Task: estimate the r2SCAN result for HgMg3As16 (#5).
Answer: calculated density 5.13 g/cc, energy above the convex hull of competing phases 20 meV per atom and cohesive energy per atom 2.79 eV per atom

Task: estimate the r2SCAN result for SrBaF4 (#141).
Answer: shear modulus 29 GPa and elastic modulus (E) 77 GPa

Q: What does r2SCAN+rVV10 give for rock-salt PbSe (Fm-3m)?
A: The calculated minimum direct band gap is 0.57 eV.
When it is measured, the smallest direct gap is 0.29 eV (rocksalt, 300 K).

Task: estimate the r2SCAN result for the (101) TaAl2LiN4 surface (#31).
Answer: E_surf 1.80 J/m2